Calculated properties

Q: What does HSE06-D3(BJ)//r2SCAN+rVV10 with a CCSD(T) cluster correction give for the etch step (*O)3SiF + HCl(g) + NH3(g) → (*O)2SiClF + *OH + NH3(g) (HCl breaking the Si-O back bond, with NH3 as the proton's relay) on amorphous SiO2 surface with a coverage of 4.1 OH/nm² (at the Si that starts bonded to F at 1.58, O at 1.60, O at 1.61 and O at 1.63 Å, whose 1.63 Å bond breaks, 1.45 nm² cell) (remark: r2SCAN+rVV10 missed its lab check on barriers; a higher saddle may lie on the way; one patch of a glass that a learned potential made; one site of one small amorphous model; the reference surface relaxed to a lower form; the saddle covers only a later part of the step; the surface is metastable, as it has a lower form)?
A: The E(TS) − E(separated reactants) is 0.14 eV.